Simulation summary

| crystal | space group | functional | Re(ε) at 633 nm | Im(ε) at 633 nm |
|---|---|---|---|---|
| Ag5ZnGa2 | Pbam | r2SCAN | -22 | 7.0 |
| ScHfZr | I4mm | r2SCAN | -2.9 | 15 |
| HfTaB4 | Immm | r2SCAN | -7.8 | 15 |
| Sc5O7 | C2/m | r2SCAN | 1.5 | 0.95 |
| LaRuC2 | Amm2 | r2SCAN | 5.2 | 16 |
| TiRhPdIn | I-4m2 | r2SCAN | 9.5 | 24 |
| HfTiAs2 | P6_3mc | r2SCAN | 0.27 | 17 |
| LaIrC2 | Amm2 | r2SCAN | 11 | 17 |
| LaScSi4 | Pbam | r2SCAN | -7.7 | 23 |
| Mg3Zr2Ti2 | Cmmm | r2SCAN | -11 | 34 |
| LaNi2Al2 | Fddd | r2SCAN | -3.3 | 14 |
| ScNiSn2 | Cmcm | r2SCAN | 4.1 | 21 |